DFT results

CaMn2Sb2 (space group I4_1md) by r²SCAN => volume per atom 26.3 Å^3/atom